When a Hf atom (in a molecule with no bond to the surface; bonded to 4 N) of intact adsorbed Hf(NEtMe)4 on hydroxylated α-Al2O3(0001) (15.3 bridging OH/nm²) (coverage 0.73 per nm²) is calculated with r²SCAN on r²SCAN+rVV10 geometries, the initial-state Bader charge of Hf (no core hole) is 2.33 e, the Bader charge of Hf with the core hole (hole charge included) is 2.31 e and the change in adsorbate Bader electron population from the ground state to the core-hole state (overestimates electron transfer) is 0.08.